According to HISS, the H_{i}-Al_{Zr} associate in HfZrO4 [Pc, No. 7] (μ_tot(q = -1) = 1 μB, μ_tot(q = -2) = 0 μB, q = -1 in a metastable atomic configuration) (remark: one charge is never the lowest (negative U); the host also self-traps holes; such values missed their lab check) has a vertical emission energy if radiative (hole capture at charge -2) of 0.97 eV and a vertical photoionization energy (hole release from charge -1) of 5.64 eV.
At the DFT (LDA) level, Al/V co-substituted Pca2₁ Hf0.5Zr0.5O2 (Al on 9.38% of cation sites, V on 9.38% of cation sites) (zero external stress, random alloy modelled by one Hf13Zr13Al3V3O64 SQS) (remark: not checked against measurements) shows a lattice constant a of 5.197 Å, a lattice constant b of 4.927 Å and a lattice constant c of 4.972 Å.